Calculated properties

At the r2SCAN+rVV10 level, SiHCl₃ adsorbed on the amorphous SiO₂ surface carrying 4.1 OH per square nanometre (coverage 0.69 per nm², intact) (remark: one small patch, and a learned potential made the glass; the surface is metastable, as it has a lower form) shows a deformation energy of the surface of 0.01 eV, a deformation energy of the adsorbate of 0.01 eV, an interaction energy of the deformed adsorbate and surface of -0.65 eV, a nonlocal dispersion term of the adsorption energy of -0.39 eV, a zero-point energy change on adsorption of 0.01 eV and a highest harmonic wavenumber of the adsorbate of 2325 cm-1.